CuMg3Rh2 (space group #65) by r2SCAN+rVV10 -> G 62 GPa, modulus of elasticity 158 GPa
RhSbSr (space group #14) by r2SCAN+rVV10 -> G 22 GPa, modulus of elasticity 59 GPa
ScHf3Si4 (space group Pmm2) by r2SCAN+rVV10 -> G 95 GPa, modulus of elasticity 236 GPa
Al4C5Ti2 (space group #166) by r2SCAN -> G 132 GPa, modulus of elasticity 325 GPa
MnPt2Sc (space group #139) by r2SCAN -> G 44 GPa, modulus of elasticity 120 GPa
Pd2Rh (space group #139) by PBEsol -> G 83 GPa, modulus of elasticity 221 GPa
Sb2AsSe2 (space group C2/m) by r2SCAN+D4 -> G 18 GPa, modulus of elasticity 46 GPa
AsBi5Sr8 (space group #82) by r2SCAN+rVV10 -> G 16 GPa, modulus of elasticity 41 GPa
BiHgO3 (space group #167) by r2SCAN+rVV10 -> G 48 GPa, modulus of elasticity 129 GPa
Au3Se4Te6 (space group #2) by r2SCAN+rVV10 -> G 9 GPa, modulus of elasticity 24 GPa
CoTcTi2 (space group #225) by r2SCAN -> G 99 GPa, modulus of elasticity 253 GPa
Cs2NiO2 (space group #139) by r2SCAN -> G 10 GPa, modulus of elasticity 27 GPa
Ag3GaMg2 (space group #65) by r2SCAN -> G 24 GPa, modulus of elasticity 66 GPa
RbSmSe2 (space group R-3m) by r2SCAN+rVV10 -> G 25 GPa, modulus of elasticity 62 GPa
BaS2Sn (space group #14) by r2SCAN -> G 15 GPa, modulus of elasticity 39 GPa
N2TaZr (space group #123) by r2SCAN -> G 149 GPa, modulus of elasticity 384 GPa